ordered Sn0.2Ge0.8Se (Cm), (001) in-plane biaxial strain of -3%
functional: SCAN
energy relative to the unstrained structure: 11.71 meV atom⁻¹
mean in-plane stress (negative in compression): -2.438 GPa

hafnia (Pca21), (001) in-plane biaxial strain of +1.5%
functional: DFT (PBEsol)
energy relative to the unstrained structure: 7.035 meV atom⁻¹
mean in-plane stress (negative in compression): 6.848 GPa

SnSi3C2Ge2 (Pm), +3% shear strain between [001] and [010]
functional: PET-OMAD-S (machine-learned potential)
energy relative to the unstrained structure: 1.609 meV atom⁻¹
shearing stress (τ): 0.766 GPa

Sn4S3Se5 (Cm), +1% biaxial strain in the (100) plane
functional: PBE+D3(BJ)
energy relative to the unstrained structure: 1.811 meV atom⁻¹
mean in-plane stress (negative in compression): 1.163 GPa

NbTi9 (P-6m2), +3% strain along [0001], no Poisson relaxation
functional: GFN1-xTB (tight binding)
energy relative to the unstrained structure: 11.90 meV atom⁻¹
uniaxial stress (tension positive): 6.368 GPa

CGe4PbSi4 (Imm2), (001) in-plane biaxial strain of +1%
functional: DFT (PBE)
energy relative to the unstrained structure: 1.583 meV atom⁻¹
mean in-plane stress (negative in compression): 1.265 GPa

zinc blende boron phosphide, (111) in-plane biaxial strain of -1.5%
functional: DFT (PBE)
energy relative to the unstrained structure: 7.526 meV atom⁻¹
mean in-plane stress (negative in compression): -7.055 GPa

B1 lithium hydride, +1.5% [110] uniaxial strain
functional: DFT (PBE)
energy relative to the unstrained structure: 0.353 meV atom⁻¹
uniaxial stress (tension positive): 1.360 GPa

ordered Ba0.5Sr0.5ZrO3 (Pmm2), -1.5% strain along [010], no Poisson relaxation
functional: DFT (PBEsol)
energy relative to the unstrained structure: 3.509 meV atom⁻¹
uniaxial stress (tension positive): -4.864 GPa

AsSb3Se3 (R3m), +1.2% [1-100] uniaxial strain
functional: r2SCAN+rVV10
energy relative to the unstrained structure: 0.268 meV atom⁻¹
uniaxial stress (tension positive): 0.248 GPa

ordered Sc0.25In0.75N (Pm-3m), -4.5% biaxial strain parallel to (001), zero out-of-plane strain
functional: MACE-MPA-0+D3(BJ) (machine-learned potential)
energy relative to the unstrained structure: 82.09 meV atom⁻¹
mean in-plane stress (negative in compression): -27.34 GPa

B6N5P (Cm), (001) in-plane biaxial strain of -1.2%
functional: GFN1-xTB (tight binding)
energy relative to the unstrained structure: 4.613 meV atom⁻¹
mean in-plane stress (negative in compression): -9.211 GPa

Ge3HfO8 (Immm), +1.5% strain along [010], no Poisson relaxation
functional: PET-MAD-S 1.6 (machine-learned potential)
energy relative to the unstrained structure: 3.170 meV atom⁻¹
uniaxial stress (tension positive): 6.448 GPa

Ba3O9Ti2Zr (Amm2), +2% biaxial strain parallel to (001), zero out-of-plane strain
functional: PET-OMAD-S (machine-learned potential)
energy relative to the unstrained structure: 11.44 meV atom⁻¹
mean in-plane stress (negative in compression): 6.522 GPa

GeO6Si2 (C222), +1% strain along [001], no Poisson relaxation
functional: rigid-ion Morse (force field)
energy relative to the unstrained structure: 0.827 meV atom⁻¹
uniaxial stress (tension positive): 1.779 GPa

MoO9W2 (P-3m1), (0001) in-plane biaxial strain of +1.5%
functional: PET-MAD-S 1.6 (machine-learned potential)
energy relative to the unstrained structure: 5.098 meV atom⁻¹
mean in-plane stress (negative in compression): 4.057 GPa

zirconium diarsenide (Pnma), +4.5% biaxial strain parallel to (100), zero out-of-plane strain
functional: PET-OMAD-S (machine-learned potential)
energy relative to the unstrained structure: 56.98 meV atom⁻¹
mean in-plane stress (negative in compression): 9.842 GPa

HfPtSe4 (C2/m), (100) in-plane biaxial strain of -0.5%
functional: r2SCAN+D3(BJ)
energy relative to the unstrained structure: 0.519 meV atom⁻¹
mean in-plane stress (negative in compression): -0.636 GPa

BMgNaO3 (C2/c), -0.5% [100] uniaxial strain
functional: DFT (PBEsol)
energy relative to the unstrained structure: 0.158 meV atom⁻¹
uniaxial stress (tension positive): -1.011 GPa

FeLiS2 (C2/m), (001) in-plane biaxial strain of -1.5%
functional: PET-OMat-S (machine-learned potential)
energy relative to the unstrained structure: 4.148 meV atom⁻¹
mean in-plane stress (negative in compression): -3.155 GPa

Cd4Hg2STe5 (P3m1), -1% [0001] uniaxial strain
functional: DFT (PBE)
energy relative to the unstrained structure: 0.593 meV atom⁻¹
uniaxial stress (tension positive): -0.492 GPa

In2N5Sc2Y (Imm2), +1% strain along [100], no Poisson relaxation
functional: SevenNet-l3i5 (machine-learned potential)
energy relative to the unstrained structure: 1.225 meV atom⁻¹
uniaxial stress (tension positive): 3.024 GPa

Cd2SSe (P3m1), -4.5% biaxial strain in the (0001) plane, other dimensions held
functional: DFT (PBEsol)
energy relative to the unstrained structure: 47.96 meV atom⁻¹
mean in-plane stress (negative in compression): -6.883 GPa

Al2NiRu (P4/mmm), +2.4% [001] uniaxial strain
functional: LAK
remark: doubtful: it includes the strain energy of another functional's geometry
energy relative to the unstrained structure: -1.086 meV atom⁻¹